DFT results

When monoclinic K1 Li1 O8 Ru2 (C2/m) is calculated with DFT (r2SCAN), the spin wave stiffness is 154 meV Å² and the exchange stiffness is 0.66 pJ/m.
We ran DFT (r2SCAN) on tetragonal Cr1 O4 Pt1 (I4₁md) and found that its spin wave stiffness is 309 meV Å² and its exchange stiffness is 4.1 pJ/m.
When triclinic Cl6 Cu2 K1 Sr1 (P1̄) is calculated with DFT (r2SCAN), the spin wave stiffness is 94 meV Å² and the exchange stiffness is 0.13 pJ/m.
We ran DFT (r2SCAN) on cubic Ba2 Ir1 Nd1 O6 (Fm3̄m) and found that its spin wave stiffness is 482 meV Å² and its exchange stiffness is 2.5 pJ/m.